At the HSE level, KAl2GeAs (P-3m1) shows a calculated smallest direct band-gap energy Eg,dir of 0.65 eV.
At the r²SCAN level, ZrV2O7 (C2/c) shows a modulus of rigidity of 15 GPa and a Young's modulus E of 39 GPa.
According to r2SCAN+U, copper magnesium hafnium oxide (Cu2MgHfO4) (P2/m, monoclinic) has a density ρ of 6.53 g cm⁻³ and a formation energy ΔEcp relative to the most competing phases of 50 meV per atom.
At the HSE level, Co3Ge3RhSn3Te6 (R-3, rhombohedral) shows a calculated smallest direct band-gap energy Eg,dir of 0.98 eV.
At the r²SCAN level, Pr2Co2Al intermetallic (C2/c, monoclinic) (remark: 4f moments left out) shows a total magnetic moment per atom of 0.00 μB per atom.
At the r²SCAN level, molybdenum nitride (MoN) (Cmc21, orthorhombic) shows a total magnetic moment per atom of 0.00 μB per atom.
According to r2SCAN+U, Cm7Mo7O30 (R-3, rhombohedral) has a density ρ of 8.62 g cm⁻³ and a formation energy ΔEcp relative to the most competing phases of 28 meV per atom.
At the a photodiode's simulation (drift-diffusion, with HSE06's gap and AMSET on r2SCAN's bands) level, lanthanum gallium oxide (La3Ga5O12) (Pm, monoclinic) shows a photodetector bandwidth of 10.94 GHz, a bandwidth-efficiency product (BEP) of 10.94 GHz, a saturation current density J_sat of 2603.5 A/cm² and a QE at 213 nm of 100 %.